triclinic W₃Bi₁₇O₃₃ (P1, triclinic) / r2SCAN+U / hole mass (at 6° from [1−10]): 1.9 m_e / hole mass (at 12° from [111]): 10 m_e / hole mass (at 10° from [11−1]): 24 m_e
tetragonal BaGeF₄ (P4/nmm, tetragonal) / r2SCAN+rVV10 / hole mass (in the ab plane): 1.7 m_e
hexagonal BeLiSb (P6₃mc, hexagonal) / DFT-r2SCAN / hole mass (in the ab plane): 0.58 m_e / hole mass (along c): 0.11 m_e
K3Na3HgF8 (R-3m) / DFT-r2SCAN / hole mass (in the ab plane): 11 m_e / hole mass (along c): 42 m_e
triclinic C₁₄H₁₄IN₃ (P-1, triclinic) / r2SCAN+rVV10 / hole mass (along a): 4.4 m_e / hole mass (at 17° from the normal to the ab plane): 26 m_e
triclinic PdCuLi₂F₆ (P1, triclinic) / DFT-r2SCAN / hole mass (at 13° from the normal to the ac plane): 4.3 m_e / hole mass (at 17° from c): 12 m_e / hole mass (at 11° from a): 15 m_e
monoclinic Al₂ZnSe₂S₂ (Pm, monoclinic) / DFT-r2SCAN / hole mass (along b): 0.51 m_e / hole mass (along a): 4.3 m_e
C24H14O (P21) / r2SCAN+rVV10 / hole mass (along a): 6.8 m_e / hole mass (along b): 30 m_e
orthorhombic K₃NO₄ (Pnma, orthorhombic) / DFT-r2SCAN / hole mass (along b): 7.8 m_e / hole mass (along a): 48 m_e
monoclinic NdIBr₂ (C2/m, monoclinic) / r2SCAN+rVV10 / hole mass (at 2° from [101]): 0.51 m_e / hole mass (along b): 1.8 m_e / hole mass (at 2° from [10−1]): 4.4 m_e
triclinic C₉H₁₃N₃O₄ (P-1, triclinic) / r2SCAN+rVV10 / hole mass (at 5° from a): 3.2 m_e / hole mass (at 6° from [01−1]): 14 m_e / hole mass (at 16° from [1−1−1]): 50 m_e
monoclinic V₃CrLi₂O₈ (C2/c, monoclinic) / r2SCAN+U / hole mass (at 5° from c): 1.4 m_e / hole mass (at 5° from the normal to the bc plane): 11 m_e / hole mass (along b): 21 m_e